Calculated properties

| formula | space group | system | method | remark | result |
|---|---|---|---|---|---|
| Hf₂Mn₂In | Cmmm | - | r2SCAN | - | Hf-site Vzz -9.85 ×10²¹ V/m²; (Vxx − Vyy)/Vzz at the Hf site 0.34; absolute value of eQV_zz/h at the hafnium nucleus 803 MHz; highest nuclear quadrupole resonance frequency of hafnium 170 MHz; Mn-site Vzz -4.59 ×10²¹ V/m²; (Vxx − Vyy)/Vzz at the Mn site 0.87 |
| CrMn₂Rh | P4/mmm | - | r2SCAN | - | local magnetic moment on Cr -2.91 μB; local magnetic moment on Mn 3.73 μB; local magnetic moment on Rh 0.65 μB |
| Ce₆US₁₂ | R3̄ | - | r2SCAN+rVV10 | - | density of states at the Fermi level 1.05 per eV per atom |
| CrMn₃Ni₁₂ | P4/mmm | - | r2SCAN | - | density of states at the Fermi level 0.58 per eV per atom |
| NdHoCl₃ | C2/m | - | r2SCAN+rVV10 | - | distance between the nearest holmium and chlorine atoms 2.72 Å; distance between the nearest neodymium and chlorine atoms 2.78 Å |
| Y₅Sn₂Si₂ | Cmce | - | r2SCAN | metallic, and in good metals electrons carry most of the heat | bulk modulus divided by modulus of rigidity 1.96; longitudinal wave velocity 4.53 km s⁻¹; speed of sound (transverse waves) 2.50 km s⁻¹; vm 2.78 km s⁻¹; Debye temperature TD 279 K; κL,min 0.60 W/m·K |
| Na₂MnS₃ | C2/m | - | r2SCAN | - | cell volume per atom 18.8 Å³ per atom |
| Sr₂RhBiN | P4/mmm | - | r2SCAN+rVV10 | - | rhodium 4d occupation number per atom 8.0; Rh 4d-band center vs. EF (occupied states) -2.42 eV; bismuth 6s occupation number per atom 1.8; Bi 6s-band center vs. EF (occupied states) -10.48 eV; bismuth 6p occupation number per atom 4.4; Bi 6p-band center vs. EF (occupied states) -1.89 eV |
| BaPtS₃ | P6₃/mmc | - | r2SCAN | - | barium 5p occupation number per atom 6.0; barium 5p band centre (filled states only, valence band top at zero) -12.85 eV; platinum 5d occupation number per atom 8.2; platinum 5d band centre (filled states only, valence band top at zero) -3.89 eV; sulfur 3p occupation number per atom 4.8; sulfur 3p band centre (filled states only, valence band top at zero) -2.58 eV |
| Tl3Nd2PmSe6 | C2/m | - | HSE06 | 4f levels left out | calculated lowest direct bandgap 2.39 eV; calculated band-gap energy (incl. SOC) 1.62 eV; calculated Eg^dir (with SOC) 2.21 eV |
| LaCuAgZn₃ | P6̄m2 | - | r2SCAN | - | B0 88 GPa |
| Co₂MnS₄ | Imma | - | r2SCAN | - | volume scaling exponent of the magnetic moment 0.84; bulk modulus (K) 86.1 GPa |
| SrPdGa | P6̄m2 | - | r2SCAN | - | C_abs/V of a small sphere in water (400–700 nm) 33 μm²/μm³; C_abs/V of a small sphere in water (700–1350 nm) 10 μm²/μm³ |
| Sr₄BiTe₃ | Pm3̄m | - | HSE06 | - | calculated E_gap 0.00 eV |
| CaYPt₄ | F4̄3m | - | r2SCAN | metallic, and in good metals electrons carry most of the heat | bulk modulus divided by modulus of rigidity 2.42; longitudinal wave velocity 4.34 km s⁻¹; speed of sound (transverse waves) 2.24 km s⁻¹; vm 2.51 km s⁻¹; Debye temperature TD 282 K; κL,min 0.70 W/m·K |
| Bi₂SbTe | R3̄m | - | r2SCAN+rVV10 | - | real part of the relative permittivity at 633 nm -36; imaginary permittivity ε″ at 633 nm 15 |
| Pd₃Sn₂As | Cmc2₁ | - | r2SCAN | - | plasma energy 3.80 eV; vF,rms 5.80 ×10⁵ m/s; product of electrical resistivity ρ and carrier mean free path λ 21.5 ×10⁻¹⁶ Ω m²; ωp,min 3.47 eV; ωp,max 4.11 eV; resistivity × MFP along the best axis 20.0 ×10⁻¹⁶ Ω m² |
| C₁₄H₁₂CdO₈S | P2/c | - | r2SCAN+rVV10 | - | B0 18 GPa |
| Cs₃Bi₂UTe₆ | C2/m | - | r2SCAN+rVV10 | - | Bi-site Vzz -5.60 ×10²¹ V/m²; (Vxx − Vyy)/Vzz at the Bi site 0.02; absolute value of eQV_zz/h at the bismuth nucleus 57.2 MHz; highest nuclear quadrupole resonance frequency of bismuth 9.53 MHz |
| alpha-TiP (Ti(HPO₄)₂·H₂O) | - | - | r2SCAN+rVV10 | - | distance between the nearest hydrogen and oxygen atoms 0.97 Å; distance between the nearest phosphorus and oxygen atoms 1.52 Å; distance between the nearest titanium and oxygen atoms 1.92 Å |
| VSbS₂ | C2/c | 121Sb Mössbauer parameters | r2SCAN | - | isomer shift at Sb nuclei (InSb standard) -4.94 mm/s; nuclear quadrupole coupling constant of antimony -11.54 mm/s; Sb-site Vzz 26.3 ×10²¹ V/m²; (Vxx − Vyy)/Vzz at the Sb site 0.07 |
| La₃FeGaS₇ | P6₃ | - | r2SCAN | - | average QTAIM charge of La 1.95 e; average QTAIM charge of Fe 1.08 e; average QTAIM charge of Ga 1.31 e; average QTAIM charge of S -1.18 e |
| Pt₂CuSn | I4/mmm | - | r2SCAN | - | average QTAIM charge of Pt -0.67 e; average QTAIM charge of Cu 0.30 e; average QTAIM charge of Sn 1.04 e |
| Sc₅Si₂Te₂ | Cmce | - | r2SCAN | - | Si-site Vzz 2.57 ×10²¹ V/m²; (Vxx − Vyy)/Vzz at the Si site 0.18; Te-site Vzz 3.56 ×10²¹ V/m²; (Vxx − Vyy)/Vzz at the Te site 0.95 |
| BaCr(AsO4)2 | C2/m | - | r2SCAN+U | - | formation energy from the elements -2.01 eV/atom |
| Y₃Mg₃CuAuAl | P6̄ | - | r2SCAN | - | modulus of rigidity (G) 34.2 GPa; Young's modulus 87.4 GPa; lateral contraction ratio ν 0.28; crystal density 5.11 g/cm³; bulk modulus (K) 65.8 GPa; universal anisotropy factor AU 1.5 |
| SrAuIn6 | P4/mmm | - | r2SCAN | - | single-crystal elastic constant C11 60.5 GPa; single-crystal elastic constant C12 38.8 GPa; single-crystal elastic constant C13 44.2 GPa; single-crystal elastic constant C33 74.0 GPa; single-crystal elastic constant C44 19.1 GPa; single-crystal elastic constant C66 16.5 GPa |
| Se | C222₁ | - | r2SCAN+rVV10 | - | VB1–VB2 splitting 0.00 eV |
| Na₂Ag₃OsO₆ | C2/m | 189Os Mössbauer parameters | r2SCAN | - | osmium isomer shift δIS (rel. to Ir-189 source) -1.76 mm/s |
| Zr₂FeNiSb₂ | I4̄2d | - | r2SCAN | - | average QTAIM charge of Zr 1.49 e; average QTAIM charge of Fe -0.81 e; average QTAIM charge of Ni -0.89 e; average QTAIM charge of Sb -0.64 e |
| Ta₄Nb₃Pd | P4/mmm | - | r2SCAN | metallic, and in good metals electrons carry most of the heat | bulk modulus divided by modulus of rigidity 3.67; longitudinal wave velocity 4.53 km s⁻¹; speed of sound (transverse waves) 2.03 km s⁻¹; vm 2.29 km s⁻¹; Debye temperature TD 262 K; κL,min 0.71 W/m·K |
| LiNd₅Se₈ | I4̄ | - | r2SCAN+rVV10 | 4f levels left out | distance to the convex hull 6 meV atom⁻¹; crystal density 6.48 g/cm³ |